NiSbO2 [C222_1]; r²SCAN+U; nearest neighbours (Sb–O) 2.00 Å; nearest neighbours (Ni–O) 2.04 Å